one layer of pseudomorphic Pd on Mo(110) | PBEsol (remark: the added element's arrangement is assumed) | work function Φ: 4.59 eV
amorphous oxide with a metal composition of In:Ga:Zn = 3:1:1, In atom (neighbours O at 2.13, 2.16, 2.24, 2.26 and 2.28 Å; H at 1.84 Å; nearest metal Ga at 3.01 Å; 1.84 Å from the defect) at an O vacancy holding one H (charge 0; as H on metal; the missing O was bonded to 3 In; nearest metals In at 2.0 Å, In at 2.1 Å, In at 2.1 Å, Ga at 3.5 Å and In at 3.8 Å) | LAK on r2SCAN geometries (remark: a learned potential made the glass; it may ionize in a larger cell; this form is never the stable one in HSE06) | l = 0 component of the spin population in the atom's PAW augmentation sphere: 0.004 electrons | p component of the local spin magnetization in the PAW sphere: 0.006 electrons | local d spin magnetization in the PAW sphere: 0.004 electrons